Simulation summary

r2SCAN+rVV10 with HSE06 band edges run on cubic Cu3NbSe4(110)/cubic Si(100) stack, coincidence cell 3 finished: E_v(Cu3NbSe4) - E_v(Si) = -0.791 eV, E_c(Cu3NbSe4) - E_c(Si) = 0.242 eV
DFT (r2SCAN) run on Sc2Fe3Si (space group P63/mmc) finished: bulk modulus = 126 GPa
r2SCAN+rVV10 run on Fm-3m Al(111) on Pmn21 AgCu2PS4(010) (remark: this method failed a lab check: work of separation) finished: work per unit area to separate the interface into two free surfaces = 0.803 J/m^2
r2SCAN+rVV10 run on F-43m AlAs(110) on P63/mmc MoS2(0001) finished: work per unit area to separate the interface into two free surfaces = 0.254 J/m^2, minimum atom–atom distance between film and substrate = 3.44 Å, interface dipole = -0.110 eV
r2SCAN+rVV10 with HSE06 band edges run on Fm-3m BaS(100) on Fd-3m Si(110), fit 2 finished: E_v(BaS) - E_v(Si) = -2.42 eV, E_c(BaS) - E_c(Si) = -0.467 eV
r2SCAN+rVV10 run on cubic MgAl2O4(110) on top of rhombohedral BaTiO3(11-20) finished: work per unit area to separate the interface into two free surfaces = 2.71 J/m^2, minimum atom–atom distance between film and substrate = 1.84 Å, interface dipole = 0.502 eV
r2SCAN with HSE06 band edges run on Ir3W on amorphous ZrO2 (remark: a learned potential made the glass; doubtful) finished: Schottky barrier Φ_p = 3.29 eV
r2SCAN+rVV10 run on fcc Ag(100) on top of MoSi2-type TaNi2(001), coincidence cell 3 finished: work per unit area to separate the interface into two free surfaces = 2.88 J/m^2, minimum atom–atom distance between film and substrate = 2.45 Å, contact potential difference Φ(Ag) − Φ(TaNi2) = -0.971 eV
r2SCAN+rVV10 run on orthorhombic Cr3C2(001) on top of brownmillerite-type Ca2Al2O5(010) finished: minimum atom–atom distance between film and substrate = 1.97 Å, interface dipole = 1.45 eV
r2SCAN+rVV10 run on cubic TlBr(100) on top of cubic BaSnO3(100) finished: work per unit area to separate the interface into two free surfaces = 0.883 J/m^2, minimum atom–atom distance between film and substrate = 2.70 Å, interface dipole = -1.05 eV
r2SCAN+rVV10 run on bcc Li(111) on top of orthorhombic RuGa2(010) (remark: this method failed a lab check: work of separation) finished: work per unit area to separate the interface into two free surfaces = 2.57 J/m^2
r2SCAN+rVV10 run on MgBr2/Mo0.25W0.75Se2 heterobilayer finished: interlayer adhesion energy = 12.3 meV Å⁻², vdW gap width = 3.60 Å, interface dipole = -0.0862 eV
r2SCAN+rVV10 run on Sn(100) on SrHfO3(001) (orthorhombic perovskite structure) finished: interfacial spacing d = 2.09 Å
r2SCAN+rVV10 with HSE06 band edges run on I23 Bi12SiO20(110) on I-42d CuBSe2(110) finished: E_v(Bi12SiO20) - E_v(CuBSe2) = -1.80 eV, E_c(Bi12SiO20) - E_c(CuBSe2) = -0.776 eV
r2SCAN+rVV10 run on monoclinic Ba3As14(010) on top of tetragonal SnO2(110) finished: work per unit area to separate the interface into two free surfaces = 1.17 J/m^2, minimum atom–atom distance between film and substrate = 2.46 Å, interface dipole = -1.35 eV
r2SCAN+rVV10 with HSE06 band edges run on cubic ZnSe(111)A/orthorhombic Ag2BaSnS4(010) stack finished: E_v(ZnSe) - E_v(Ag2BaSnS4) = -0.891 eV, E_c(ZnSe) - E_c(Ag2BaSnS4) = 0.130 eV
r2SCAN+rVV10 run on rhombohedral BaTiO3(11-20) on top of tetragonal CuGaSe2(101), coincidence cell 2 finished: work per unit area to separate the interface into two free surfaces = 0.800 J/m^2, minimum atom–atom distance between film and substrate = 1.89 Å
r2SCAN+rVV10 with HSE06 band edges run on rhombohedral CuGaO2(01-12)/tetragonal AgLaOS(001) stack finished: E_v(CuGaO2) - E_v(AgLaOS) = -1.18 eV, E_c(CuGaO2) - E_c(AgLaOS) = -1.14 eV
r2SCAN+rVV10 run on monoclinic Nb2Se3(10-1) on top of cubic PbS(110) finished: minimum atom–atom distance between film and substrate = 3.05 Å, interface dipole = 0.412 eV
r2SCAN+rVV10 with HSE06 band edges run on I4/m Ga2Te5(100) on P-1 Bi4O7(010) finished: E_v(Ga2Te5) - E_v(Bi4O7) = 0.0622 eV, E_c(Ga2Te5) - E_c(Bi4O7) = -0.534 eV
DFT (r2SCAN) run on MnNi2 (space group I41/amd) finished: misfit strain for the best simple lattice match to Si(111) = 10.0 %
dielectric-dependent PBE0 run on a-Ca0.8B0.2O1.1 in contact with GaN (remark: a learned potential made the glass) finished: calculated E_g (insulator) = 5.47 eV
r2SCAN+rVV10 with HSE06 band edges run on film of cubic Fe(110) on zinc-blende AlSb(110) (remark: this method failed a lab check: a barrier's change between two metals on one substrate) finished: Schottky barrier Φ_n = 0.826 eV, Schottky barrier Φ_p = 0.728 eV
HSE06 + SOC run on junction between Zn0.5Cd0.5S0.5625Te0.4375 and CdSSe (Se fraction 0.5625) grown on MgSe(110) finished: E_c(CdS0.4375Se0.5625) - E_c(Zn0.5Cd0.5S0.5625Te0.4375) = -0.423 eV, E_v(Zn0.5Cd0.5S0.5625Te0.4375) - E_v(CdS0.4375Se0.5625) = 0.429 eV, calculated band gap E_g of Zn0.5Cd0.5S0.5625Te0.4375 = 1.62 eV, calculated band gap E_g of CdS0.4375Se0.5625 = 1.63 eV